| Crystal | Space group | Case | Theory | Remark | Result |
|---|---|---|---|---|---|
| TiN | Fm-3m | Be on N's site | RPBE on r²SCAN geometries | not checked against measurements | solution energy (against bulk Be and N2) 4.25 eV |
| CHC adlayer on the Al-terminated Ni2Al3(10-11) surface | - | slab area 1.21 × 10⁻¹⁴ cm² per cell | rev-vdW-DF2 | not checked against measurements | mean formation energy per adsorbate (0.8 per nm², against CH4(g) and H2(g)) 2.69 eV; mean formation energy per adsorbate (1.7 per nm², against CH4(g) and H2(g)) 2.71 eV; mean formation energy per adsorbate (3.3 per nm², against CH4(g) and H2(g)) 2.87 eV; mean formation energy per adsorbate (4.1 per nm², against CH4(g) and H2(g)) 2.91 eV; mean formation energy per adsorbate (5.8 per nm², against CH4(g) and H2(g)) 3.20 eV; mean formation energy per adsorbate (6.6 per nm², against CH4(g) and H2(g)) 3.29 eV |
| non-crystalline In-Zn oxide of metal composition In:Zn = 1:5 | - | H atom (neighbours In at 1.81 Å (which has 4 O), In at 1.92 Å (5 O); nearest O at 2.75 and 2.85 Å) at an O vacancy holding one H (charge 0; as H on metal; the missing O was bonded to 3 In; nearest metals In at 2.1 Å, In at 2.2 Å, In at 2.8 Å, In at 3.5 Å and Zn at 3.6 Å) | r2SCAN | not checked against measurements; a learned potential made the glass; it may ionize in a larger cell; this form is never the stable one in HSE06 | isotropic ¹H hyperfine coupling 44.7 MHz; principal ¹H hyperfine value (smallest in size) 41.7 MHz; principal ¹H hyperfine value (middle in size) 42.5 MHz; principal ¹H hyperfine value (largest in size) 49.7 MHz |
| anatase TiO2 | I41/amd | Ni-for-Ti substitution, charge +2, spin 1, about C2 symmetry, nucleus: Ti with 6 O at 1.81 to 2.16 Å, 2.16 Å from the atom with the most spin, mean of 2 alike | PBEsol on HSE06 geometries | hardly checked against measurements for such a metal; a lower, rearranged state exists | isotropic ⁴⁷Ti hyperfine coupling a 0.86 MHz; axial ⁴⁷Ti hyperfine coupling b (A∥ = a + 2b) 0.06 MHz |